Calculated properties

## Sc6CuAl3 (C2/m)
r²SCAN results
formation energy: -0.3 eV/atom

## PrMnSi (P4/nmm)
r²SCAN results
formation energy: -0.6 eV/atom

## Hg2Cd2ZnTe5 (I-4m2)
r²SCANh results
formation energy: -0.5 eV/atom

## rhombohedral Sn5Se6 (R-3m)
r²SCAN+rVV10 results
formation energy: -0.4 eV/atom

## triclinic Sr7Nb6O20N (P-1), without spin polarization
r²SCAN results
formation energy: -3.1 eV/atom

## monoclinic PtSnSb (P2/m)
GGA-PBEsol results
formation energy: -0.4 eV/atom

## orthorhombic YMoO3 (Pnma)
r²SCAN+rVV10 results
formation energy: -2.9 eV/atom

## orthorhombic Y3Tl5 (Cmcm)
r²SCAN results
formation energy: -0.4 eV/atom